Simulation summary

We ran binary-encounter-Bethe (BEB) theory on Hartree-Fock orbitals with an ωB97M-V threshold on gaseous AlOF (name: fluorooxoaluminium) (remark: not checked against measurements) and found that its Maxwellian-averaged ionization rate coefficient at an electron temperature of 2 eV is 1.4e-16 m³/s, its Maxwellian-averaged ionization rate coefficient at an electron temperature of 3 eV is 1.1e-15 m³/s, its Maxwellian-averaged ionization rate coefficient at an electron temperature of 5 eV is 7.2e-15 m³/s and its Maxwellian-averaged ionization rate coefficient at an electron temperature of 10 eV is 3.6e-14 m³/s.

When the reaction Si-N + H2O → Si-OH + H-N of one molecule with one Si-N bond in a-Hf2Si2O5N2 (cleavage of one typical 1.69 Å bond between the attacked Si (bonded to 2 O, 2 N) and N (bonded to 3 Si, at 120° and 151° to the cleaved bond)) is calculated with rev-vdW-DF2 on r2SCAN+rVV10 geometries (remark: the same calculation in r2SCAN+rVV10 missed its lab check on reaction energies; a learned potential made the glass; other bonds change too; the search is unsure in glasses with a metal; the attacked bond doesn't fully break), the net reaction energy E_rxn (reference: molecule in vacuum and empty glass matrix, negative values favorable) is 0.69 eV.

We ran r2SCAN on interstitial H (charge 0; as H on metal; nearest metals Zn at 1.6 Å, In at 2.2 Å, Ga at 2.5 Å, Ga at 3.1 Å and Ga at 3.2 Å) in amorphous In-Ga-Zn-O (In:Ga:Zn = 1:3:2) (remark: not checked against measurements; a learned potential made the glass; the structure isn't a minimum in HSE06; this form is never the stable one in HSE06) and found that its second-moment width √M2 of the full In, Ga and H ESR hyperfine envelope is 7.7 mT, its square root of the second central moment of the full EPR spectrum due to In, Ga and H hyperfine interactions without the nucleus contributing most is 5.0 mT and its normalized participation ratio of the spin density (~170-atom cell) is 0.080.

When SiHF3(ads) → SiHF2(ads) + F(ads) on the Ru(0001) surface is calculated with harmonic transition-state theory on RPBE//rev-vdW-DF2 (remark: the path may rise further; it probably has a faster way to split; only an estimate, as no saddle converged), the log10 kb (s⁻¹ per site, unit coverages) at 300 °C is -0.2 and the reactive sticking coefficient at 300 °C (log10) is -15.1.

When monoclinic ZrO2, space group P21/c, with Ti substituted on 6.25% of the cation sublattice (polar-phase (001) in-plane lattice, ε∥ = +2%, this phase in its lowest-energy epitaxial orientation, single quasirandom Zr30Ti2O64 supercell) is calculated with LDA (remark: not checked against measurements), the ΔE vs. polar Pca21 film is -71.8 meV per formula unit.

When the initial uptake of bis(ethylcyclopentadienyl)ruthenium after the inhibitor butylamine (100 Pa; a layer with a one-molecule gap in each cell wherever it stays) on bare Ru(0001) surface versus a methylated amorphous SiO2 surface used to model SiOCH, with 2.8 Si-CH3 and 1.4 OH per nm² (at 10 Pa precursor) is calculated with transition-state theory on rev-vdW-DF2//r2SCAN+rVV10 (no better than guessing on published processes) (remark: this method missed its lab check on sticking probabilities; first steps on ideal surfaces, not a film's selectivity; one patch of a glass that a learned potential made; the slab may have a lower form; this approach missed its lab check on selectivity; uptake on Ru(0001) may be too high; uptake on SiOCH may be too high), the log10 of the uptake selectivity for Ru(0001) over SiOCH (ratio of rates) at 250 °C is 17.8 and the log10 of the uptake selectivity for Ru(0001) over SiOCH (ratio of rates) at 350 °C is 15.0.

We ran HSE06+D3(BJ)//r2SCAN+rVV10 on a single Rh adatom on Si(100)-(2×1), with one OH and one H on each dimer, and every OH on the same side of the row (allowing chemical reaction with the surface) (remark: the same calculation in r2SCAN+rVV10 missed its lab check; may include a change of the surface itself; an atom lies within the surface; it reacts with the surface, and a lower structure may well be missing) and found that its energy released on adsorbing a free atom from vacuum (positive if exothermic) is 4.46 eV.

When Ni substituting for one Si atom at a depth of 0.5 Å in Si-terminated tetragonal WSi2(112) is calculated with RPBE on rescaled rev-vdW-DF2 geometries (remark: the same calculation in rev-vdW-DF2 missed its lab check on pure metals), the substitution energy relative to bulk Si and ferromagnetic bulk Ni is -0.11 eV and the segregation energy ΔE_seg referenced to a like site 4.4 Å beneath the surface (negative values favour this site) is -1.51 eV.

We ran a collision-limit estimate on ωB97M(2)//PBE0-D3(BJ) on the gas-phase reaction Hf(CH2tBu)Cl3 → HfCl3 + CH2tBu (remark: not checked against measurements) and found that its log₁₀ of the upper-bound high-pressure-limit rate coefficient in s⁻¹ at 200 °C is -15.2, its log₁₀ of the upper-bound high-pressure-limit rate coefficient in s⁻¹ at 300 °C is -9.1 and its log₁₀ of the upper-bound high-pressure-limit rate coefficient in s⁻¹ at 400 °C is -4.8.

We ran optB88-vdW//r2SCAN+rVV10 on the reaction BuSH → SH* + C4H9* (BuSH = butanethiol) on bare Cu(100) (1.01 nm² cell) (remark: r2SCAN+rVV10 missed its lab check on barriers) and found that its ΔE‡ (from the adsorbed state) is 1.00 eV and its apparent activation energy relative to the separated reactants is -0.09 eV.

When the Ca-Zn compound CaZn5 (space group P6/mmm, hexagonal) is calculated with TASK (remark: not checked against measurements), the SF, summed over both spins is 25.0 Å⁻², the vF (Fermi-surface average) is 10.5 ×10⁵ m/s and the density of states at the Fermi level is 0.279 states/(eV atom).

We ran optB88-vdW//rev-vdW-DF2 on the reaction CHNH* → HCN* + H* on Ru/Si-terminated CsCl-type RuSi(110) (remark: the same calculation in rev-vdW-DF2 missed its lab check) and found that its activation energy (Ea) relative to the adsorbed reactant state is 1.48 eV.

We ran PBEsol (partly with r2SCAN force constants) + T-matrix and Boltzmann transport on substitutional O in cubic diamond (carbon) (charge state +2, free-carrier scattering neglected, defect concentration 1 × 10²⁰ cm⁻³) (remark: the same calculation in r2SCAN missed its lab check on dopants that give free carriers; from a small supercell, whose images affect the defect strongly) and found that its average phonon-defect scattering rate at 4 THz due to the mass difference only is 0.0051 ns⁻¹, its average phonon-defect scattering rate at 6 THz due to the mass difference only is 0.028 ns⁻¹, its average phonon-defect scattering rate at 8 THz due to the mass difference only is 0.097 ns⁻¹, its average phonon-defect scattering rate at 12 THz due to the mass difference only is 0.71 ns⁻¹, its average phonon-defect scattering rate at 16 THz due to the mass difference only is 4.5 ns⁻¹ and its average phonon-defect scattering rate at 24 THz due to the mass difference only is 9.6 ns⁻¹.

When the complex formed by an O interstitial and an O interstitial in alpha-quartz silicon(IV) oxide (charge 0, spin 1, about C1 symmetry, nucleus: O with 2 Si at 1.62 to 1.63 Å, 3.48 Å from the atom with the most spin) is calculated with HSE06, the isotropic ¹⁷O hyperfine constant A_iso is -1.97 MHz, the anisotropic ¹⁷O hyperfine coupling constant b (A∥ = a + 2b) is -1.39 MHz, the ¹⁷O NQCC is -5.82 MHz, the asymmetry of the EFG tensor is 0.23, the Voronoi atomic spin population ρ is 0.013 electrons and the spin-up minus spin-down s occupation in the atom's PAW sphere is 0.001 electrons.

When the aqueous conversion of [Fe(C2H8N2)2(H2O)2]³⁺ (octahedral, doublet, ligand bound by 4 amine N) to [Fe(C2H8N2)(C2H9N2)(OH)(H2O)2]³⁺ (octahedral, sextet, ligand bound by 3 amine N, protonated at amine N) (balanced by liquid water; ligand, in any protonation state: ethylenediamine) is calculated with r2SCAN-D4/SMD//B3LYP-D4 with no outer waters (remark: not checked against measurements), the standard free energy change ΔG° at 25 °C is -8.5 kJ/mol.

We ran PBEsol on rutile TiO2 with 1 Al for Ti and 1 interstitial H in 8 formula units (lowest arrangement found, (101) film clamped to the lattice of MoO2, space group P1, the ideal rutile cell's axes) (remark: the same calculation in PBEsol on the r2SCAN+rVV10 structure missed its lab check; for one orientation of the dopants) and found that its optical dielectric constant along the a axis is 5.69, its electronic dielectric constant ε∞ along b is 5.79 and its optical-frequency dielectric constant for E ∥ c is 7.16.